Computed values

Formula	Symmetry	Theory	Result
CaGa₃Ge	Cm	r2SCAN meta-GGA	imaginary dielectric function ε_2 (interband only) at 3 eV 21; imaginary dielectric function ε_2 (interband only) at 5 eV 6.2
HfTaNb₂C₄	P2/m	r2SCAN meta-GGA	imaginary dielectric function ε_2 (interband only) at 3 eV 8.0; imaginary dielectric function ε_2 (interband only) at 5 eV 13
SrZrPd2	P4/mmm	r2SCAN meta-GGA	imaginary dielectric function ε_2 (interband only) at 3 eV 6.3; imaginary dielectric function ε_2 (interband only) at 5 eV 10
CaCuF₆	R-3m	r2SCAN meta-GGA	imaginary dielectric function ε_2 (interband only) at 0.5 eV 13; imaginary dielectric function ε_2 (interband only) at 0.75 eV 0.63; imaginary dielectric function ε_2 (interband only) at 1 eV 0.14; imaginary dielectric function ε_2 (interband only) at 1.25 eV 0.56; imaginary dielectric function ε_2 (interband only) at 1.5 eV 1.0; imaginary dielectric function ε_2 (interband only) at 2 eV 2.3
TiPd5Ge	P4/mmm	r2SCAN meta-GGA	imaginary dielectric function ε_2 (interband only) at 0.5 eV 14; imaginary dielectric function ε_2 (interband only) at 0.75 eV 24; imaginary dielectric function ε_2 (interband only) at 1 eV 31; imaginary dielectric function ε_2 (interband only) at 1.25 eV 39; imaginary dielectric function ε_2 (interband only) at 1.5 eV 39; imaginary dielectric function ε_2 (interband only) at 2 eV 41
Y₄PTe₃	Cmmm	r2SCAN+rVV10	imaginary dielectric function ε_2 (interband only) at 3 eV 5.0; imaginary dielectric function ε_2 (interband only) at 5 eV 9.5
YNiCuSn	F-43m	r2SCAN meta-GGA	imaginary dielectric function ε_2 (interband only) at 0.5 eV 21; imaginary dielectric function ε_2 (interband only) at 0.75 eV 25; imaginary dielectric function ε_2 (interband only) at 1 eV 30; imaginary dielectric function ε_2 (interband only) at 1.25 eV 26; imaginary dielectric function ε_2 (interband only) at 1.5 eV 32; imaginary dielectric function ε_2 (interband only) at 2 eV 20
V₄GaGeN₂	P-6m2	r2SCAN meta-GGA	imaginary dielectric function ε_2 (interband only) at 0.5 eV 69; imaginary dielectric function ε_2 (interband only) at 0.75 eV 67; imaginary dielectric function ε_2 (interband only) at 1 eV 48; imaginary dielectric function ε_2 (interband only) at 1.25 eV 39; imaginary dielectric function ε_2 (interband only) at 1.5 eV 24; imaginary dielectric function ε_2 (interband only) at 2 eV 15
Ti₄Mo₃Rh	Pmmm	r2SCAN meta-GGA	imaginary dielectric function ε_2 (interband only) at 3 eV 19; imaginary dielectric function ε_2 (interband only) at 5 eV 12
TiVMn2	P4/mmm	r2SCAN meta-GGA	imaginary dielectric function ε_2 (interband only) at 0.5 eV 52; imaginary dielectric function ε_2 (interband only) at 0.75 eV 55; imaginary dielectric function ε_2 (interband only) at 1 eV 38; imaginary dielectric function ε_2 (interband only) at 1.25 eV 26; imaginary dielectric function ε_2 (interband only) at 1.5 eV 25; imaginary dielectric function ε_2 (interband only) at 2 eV 19
Zr6Pt7Al16	Fm-3m	r2SCAN meta-GGA	imaginary dielectric function ε_2 (interband only) at 0.5 eV 38; imaginary dielectric function ε_2 (interband only) at 0.75 eV 20; imaginary dielectric function ε_2 (interband only) at 1 eV 21; imaginary dielectric function ε_2 (interband only) at 1.25 eV 20; imaginary dielectric function ε_2 (interband only) at 1.5 eV 21; imaginary dielectric function ε_2 (interband only) at 2 eV 18
Hf₂NbZn₂	C2/m	r2SCAN meta-GGA	imaginary dielectric function ε_2 (interband only) at 3 eV 16; imaginary dielectric function ε_2 (interband only) at 5 eV 9.3
TaMn2	Fd-3m	r2SCAN meta-GGA	imaginary dielectric function ε_2 (interband only) at 3 eV 22; imaginary dielectric function ε_2 (interband only) at 5 eV 11
Zn₃Ga₂Al	P6₃/mmc	r2SCAN meta-GGA	imaginary dielectric function ε_2 (interband only) at 0.5 eV 216; imaginary dielectric function ε_2 (interband only) at 0.75 eV 207; imaginary dielectric function ε_2 (interband only) at 1 eV 107; imaginary dielectric function ε_2 (interband only) at 1.25 eV 65; imaginary dielectric function ε_2 (interband only) at 1.5 eV 31; imaginary dielectric function ε_2 (interband only) at 2 eV 10
HfAgAuIn	F-43m	r2SCAN meta-GGA	imaginary dielectric function ε_2 (interband only) at 0.5 eV 6.7; imaginary dielectric function ε_2 (interband only) at 0.75 eV 14; imaginary dielectric function ε_2 (interband only) at 1 eV 14; imaginary dielectric function ε_2 (interband only) at 1.25 eV 18; imaginary dielectric function ε_2 (interband only) at 1.5 eV 22; imaginary dielectric function ε_2 (interband only) at 2 eV 22
ScMgZn₄	P6/mmm	r2SCAN meta-GGA	imaginary dielectric function ε_2 (interband only) at 3 eV 17; imaginary dielectric function ε_2 (interband only) at 5 eV 5.8
PdCu4Ga	P-3m1	r2SCAN meta-GGA	imaginary dielectric function ε_2 (interband only) at 0.5 eV 69; imaginary dielectric function ε_2 (interband only) at 0.75 eV 32; imaginary dielectric function ε_2 (interband only) at 1 eV 21; imaginary dielectric function ε_2 (interband only) at 1.25 eV 13; imaginary dielectric function ε_2 (interband only) at 1.5 eV 7.1; imaginary dielectric function ε_2 (interband only) at 2 eV 7.6
SrNiSn₃	Pmn2₁	r2SCAN meta-GGA	imaginary dielectric function ε_2 (interband only) at 3 eV 14; imaginary dielectric function ε_2 (interband only) at 5 eV 5.9
Ni2Ru2Ir5	P-1	r2SCAN meta-GGA	imaginary dielectric function ε_2 (interband only) at 3 eV 19; imaginary dielectric function ε_2 (interband only) at 5 eV 6.3
SrZn2Si2	I4/mmm	r2SCAN meta-GGA	imaginary dielectric function ε_2 (interband only) at 3 eV 23; imaginary dielectric function ε_2 (interband only) at 5 eV 7.2
CaLaPt₂	Fm-3m	r2SCAN meta-GGA	imaginary dielectric function ε_2 (interband only) at 0.5 eV 7.5; imaginary dielectric function ε_2 (interband only) at 0.75 eV 3.4; imaginary dielectric function ε_2 (interband only) at 1 eV 2.6; imaginary dielectric function ε_2 (interband only) at 1.25 eV 7.1; imaginary dielectric function ε_2 (interband only) at 1.5 eV 20; imaginary dielectric function ε_2 (interband only) at 2 eV 18
SrCu₄P₃	P4/mmm	r2SCAN meta-GGA	imaginary dielectric function ε_2 (interband only) at 3 eV 15; imaginary dielectric function ε_2 (interband only) at 5 eV 8.7
AgGaSn	P4/nmm	r2SCAN meta-GGA	imaginary dielectric function ε_2 (interband only) at 0.5 eV 79; imaginary dielectric function ε_2 (interband only) at 0.75 eV 77; imaginary dielectric function ε_2 (interband only) at 1 eV 78; imaginary dielectric function ε_2 (interband only) at 1.25 eV 51; imaginary dielectric function ε_2 (interband only) at 1.5 eV 34; imaginary dielectric function ε_2 (interband only) at 2 eV 22
Sc₃Pd₂CuIn₃	P-62m	r2SCAN meta-GGA	imaginary dielectric function ε_2 (interband only) at 3 eV 14; imaginary dielectric function ε_2 (interband only) at 5 eV 8.2